Simulation summary

We ran r²SCAN on the Fᵢ-C_{O} complex in α-quartz SiO₂ (charge -1, atom: Si with 3 O at 1.64 to 1.66 Å and 1 C at 1.74 Å, 1.7 Å from the defect) and found that its ground-state Bader charge of Si is 3.10 e and its Δq_Bader(Si) relative to the pristine bulk is -0.13 e. When a surface Zr atom (bonded to 6 O, and to N of the adsorbate; 1.5 Å below the adsorbate-free surface's top heavy atom) beside intact adsorbed pyridine on hydroxylated monoclinic ZrO₂(-111) surface (4.5 bridging OH/nm²) (coverage 0.75 per nm²) is calculated with r²SCAN ΔSCF on r²SCAN+rVV10 geometries (remark: its lab check passed, but had no case like this; its calibration, in a metal, may not carry over; less sure for a transition metal in a compound), the Zr 3d5/2 binding energy (referenced to the vacuum level of the adsorbate-free surface, calibrated to one measured line) is 185.89 eV. We ran ωB97M-V/SMD//B3LYP-D4 on the aqueous cleavage of the In-O bond of In(OH)2(H2O)-OGa(OH)2(H2O) (a cluster model of an oxide of In, Ga, Zn or Sn, such as IGZO or ITO) by HF2⁻ (3 further explicit waters, etchant at 1 mol/L, a path on which the metal first binds the new group) (remark: this method missed its lab check; includes the metal's uptake of water; the metal may hold too few waters; forms with a further bridge, which can be much lower, were left out) and found that its electronic energy of the exit-channel complex relative to the separated-reactant asymptote is -124.9 kJ mol⁻¹. We ran B2GP-PLYP-D3(BJ)//ωB97X-D3(BJ) on the gas-phase dissociative electron attachment e⁻ + TaF5(PMe3) → TaF4(PMe3) + F⁻ (remark: not checked against measurements) and found that its reaction threshold energy from thermochemistry at 0 K is 2.92 eV. When an N vacancy near the interface of pseudomorphic Al0.25Ga0.75N on GaN(0001) (6.2 Å into the GaN from interface 2, the N face, (000-1), of GaN against Al0.25Ga0.75N, at a site bonded to 4 Ga) is calculated with r²SCAN (remark: one site in one model; the same calculation in HSE06 missed its lab check), the effective correlation energy U for defect charge q = +2 is -0.04 eV, the effective correlation energy U for defect charge q = +1 is 2.55 eV and the effective correlation energy U for defect charge q = 0 is 0.15 eV. We ran r²SCAN+rVV10 on the reaction Hf(MeCp)2Me(OMe) → Hf(MeCp)2(OMe)* + Me* (Hf(MeCp)2Me(OMe) = methoxo(methyl)bis(methylcyclopentadienyl)hafnium) on OH-terminated amorphous TiO₂ (4.1 OH nm⁻²) (1.46 nm² cell) (remark: not checked against measurements; one patch of a glass that a learned potential made) and found that its reaction energy from the separated reactants to the adsorbed products, with the surface annealed is -1.49 eV. We ran optB88-vdW//rev-vdW-DF2 on the reaction Ru(acac)2(CO)2(g) + 4/3 Al(CH3)3(g) → RuAl(s) + 1/3 Al(acac)(CH3)2(g) + 5/3 CH3CCC(CH3)O(g) + 17/6 CO(g) + 5/2 CH4(g) + 5/6 H2O(g) (acac: acetylacetonate) (remark: this method missed its lab check, putting depositions too far uphill) and found that its E_elec(products) − E_elec(reactants) is 3.61 eV, its Gibbs free energy of reaction at 200 °C and 1 bar partial pressure of each gas is -0.85 eV, its Gibbs free energy of reaction at 300 °C and 1 bar partial pressure of each gas is -1.71 eV and its Gibbs free energy of reaction at 400 °C and 1 bar partial pressure of each gas is -2.56 eV. When the point defect Hf_{Ba} in tetragonal perovskite BaTiO₃ is calculated with DD-RSH-CAM (remark: the perfect host is probably unstable at 0 K; spin-orbit coupling matters here, and is left out; less sure for a partly filled d or f shell), the trap level Et − Ev (+2/+1) is 3.63 eV and the trap depth Ec − Et (+2/+1) is 0.73 eV.